DFT results

amorphous In-Ga-Zn-O (In:Ga:Zn = 4:1:1), O atom (of a hydroxyl; neighbours In at 2.20 Å (which has 6 O), In at 2.21 Å (6 O), In at 2.38 Å (5 O); H at 0.967 Å; 0.97 Å from the defect) at interstitial H (charge +1; as a hydroxyl; nearest metals In at 2.6 Å, In at 2.7 Å, In at 2.7 Å, In at 3.0 Å and In at 3.1 Å) by LAK ΔSCF on r2SCAN geometries (remark: a learned potential made the glass; without the cell's charged background, about 0.2 eV higher per unit of positive charge) => O 1s core-level binding energy shift relative to the O average in the defect-free film 2.48 eV
oxidative attack of CH3C(O)OOH on the Si–H bond of the SiGe model cluster Si(GeH3)(SiH3)2-H in aqueous solution, 3 additional explicit water molecules, 1 M etchant, single-step oxidation by r2SCAN-D4/SMD//B3LYP-D4 (remark: this method missed its lab check) => Gibbs energy of the transition state relative to the separated reactants (Si-O forms, H-O forms, Si-H breaks, O-O breaks and H transfer, 25 °C) 95.3 kJ/mol
heavily aluminum-doped ZnSe (F-43m, 1.4×10²¹ dopant atoms/cm³ on 6.25% of the zinc sites), regularly spaced neutral dopants, constrained to the pristine r2SCAN cell, no SO coupling by r2SCAN meta-GGA (remark: not checked against measurements) => Fermi energy measured from the bottom of the conduction band for rigid filling of the undoped host bands with as many electrons 1.350 eV, g(E_F) of the undoped host in the rigid-band model at equal electron concentration 6e+21 per eV per cm³
HF* → F* + H* on IrAl(110) (Al/Ir-terminated) with 11.7 F/nm² preadsorbed, surface cell area 1.02 nm² by r2SCAN+rVV10//rev-vdW-DF2 (remark: the same calculation in rev-vdW-DF2 missed its lab check on clean surfaces' barriers; the surface itself rearranges; the layer rearranges into a lower form than its reference; the layer has a lower arrangement that the search missed; counts from the reactant's rearranged layer; the top may be too high, as its layer is in a higher form than the reactant's; may include a further rebuilding of the surface) => intrinsic activation energy of the surface step, from the adsorbed reactant 0.52 eV
BN (space group F-43m), S-vacancy pair (S_N–Va_B), charge +1, spin 1/2, about Cs symmetry, nucleus: N with 3 B at 1.53 to 1.56 Å, 2.86 Å from the atom with the most spin by r2SCAN on HSE06 geometries (remark: may be spin-contaminated; in a test radical the isotropic part was over 25% off the all-electron value) => ¹⁴N isotropic hyperfine coupling constant -59.6 MHz, ¹⁴N anisotropic hyperfine constant b (A∥ = a + 2b) -27.6 MHz
hydroxylated bixbyite In2O3(111), with 3.4 bridging OH per nm², C atom (in C2F3O2; bonded to 3 F and C) of the adsorbed product of the step OH* + CF3COOH → O2CCF3* + H2O, coverage 0.56 per nm² by r2SCAN ΔSCF on r2SCAN+rVV10 geometries (remark: not checked against measurements; the product may have lower forms) => chemical shift ΔE_b of the carbon 1s binding energy relative to carbon bonded to 3 fluorine atoms and to carbon in CF3COOH vapour -2.16 eV, initial-state C 1s CLS vs. C with 3 F and one C as nearest neighbors in CF3COOH vapor -0.84 eV, C 1s final-state shift vs. C with 3 F and one C as nearest neighbors in CF3COOH vapor -1.32 eV
adjacent Nb-on-W and O-on-Se substitution pair in suspended monolayer 2H-WSe2 by dielectric-dependent range-separated hybrid r2SCAN (remark: such values missed their lab check) => transition level ε(0/-) measured from the VBM 0.86 eV, transition level ε(0/-) measured down from the CBM 1.72 eV, Fermi-level position of the 0/-1 charge-state transition, with the vacuum level as zero -4.91 eV
the D022 Al3Ti(112) / 7 atomic planes of N-terminated rock-salt TiN(111) / D022 Al3Ti(112) junction, listed from the bottom up, matched at 3:10:3 surface cells, strained by up to 2.9%, each crystal's close-packed rows turned from the last one's by 28° then 28°, the two leads aligned by GGA-PBEsol (remark: the same calculation in r2SCAN missed its lab check; an idealized interface; a lower structure may exist) => work of adhesion between the TiN and the upper Al3Ti 4.01 J/m²
bare Ru(0001), N atom (bonded to 2 C and Zr) of intact adsorbed Zr(NEtMe)4, coverage 0.63 per nm² by r2SCAN ΔSCF on r2SCAN+rVV10 geometries (remark: its lab check passed, but had no case like this; the hole is probably overscreened in this small cell; a charge-transfer final state, so the main line may lie higher) => N 1s binding energy (referenced to the Fermi level, calibrated to one measured line) 397.77 eV
β-Si3N4(0001) surface with 6.0 NH2 groups and 6.0 NH groups per nm², etch step (*N)2(*NH)SiH + HCl(g) → (*N)2(*NH)SiCl + H2(g) (HCl replacing H), 1.50 nm² surface cell by r2SCAN+rVV10 (remark: this method missed its lab check on barriers; a higher saddle may lie on the way; a proton is already shared or passed in the adsorbed state) => reaction barrier measured from the adsorbed initial state 1.93 eV
on Ir(100), the step Ir(CH3C(O)CHC(CH2)O)(a) → Ir(a) + CH3C(O)CHC(CH2)O(a) by rev-vdW-DF2 (remark: this method puts whole depositions too far uphill) => ΔE of reaction with adsorbates at infinite separation 0.03 eV
pristine m-ZrO2(-111), ordered monolayer of the carboxylic acid C12H22O2 (R-COOH → RCOO* + H*, R = undec-10-enyl, H* on a surface anion) by BEEF-vdW on rev-vdW-DF2 geometries (remark: this kind of calculation missed its lab check) => grafting density σ with the lower energy per molecule (tested at 2.25 and 4.51) 2.25 molecules/nm²